formula; case; functional; remark; apparent activation energy relative to the separated reactants [eV]; Ea from the adsorbed state [eV]; change in transition-state energy on inhibition, inhibited minus uninhibited, most favourable site on each surface [eV]
hydroxylated monoclinic HfO₂(1̄11) slab with a terminal OH density of 2.3 nm⁻² and a bridging OH density of 2.3 nm⁻²; "reaction O-H* + HfCl4 → O-HfCl3* + HCl at a full inhibitor layer of (dimethylamino)trimethylsilane (bound by SiMe3(NMe2) + H* → SiC3H9* + C2H7N; 3.1 per nm²), less one molecule per cell,, 1.31 nm² surface unit cell"; r2SCAN+rVV10; "not checked against measurements; from a constrained structure, not a true saddle; the reference layer relaxed to a lower form"; -1.15; 1.39; 1.33